Calculated properties

| Crystal | Space group | Case | Functional | Remark | Result |
|---|---|---|---|---|---|
| niobium nitride (NbN) | Fm-3m, No. 225 | under a constant hydrostatic tension of 2 GPa, in tension along [111], other stresses relaxed, stress and strain counted from the hydrostatic state | DFT (r2SCAN) | in r2SCAN the structure is unstable, or nearly so, even before it's strained | ΔH at tensile strain ε = 30% 544.9 meV/atom; ΔH at tensile strain ε = 32.5% 650.1 meV/atom; ΔH at tensile strain ε = 35% 763.4 meV/atom; ΔH at tensile strain ε = 37.5% 884.0 meV/atom; ΔH at tensile strain ε = 40% 1010.9 meV/atom; ΔH at tensile strain ε = 42.5% 1142.8 meV/atom |
| ruthenium monosilicide (RuSi) | Pm-3m, No. 221 | under a constant hydrostatic pressure of 4 GPa, in shear on (110) along [001], other stresses relaxed, stress and strain counted from the hydrostatic state | DFT (r2SCAN) | - | strain enthalpy at 1.4% shear strain 0.6 meV/atom; strain enthalpy at 3.5% shear strain 4.0 meV/atom; strain enthalpy at 7% shear strain 17.3 meV/atom; strain enthalpy at 10.5% shear strain 40.5 meV/atom |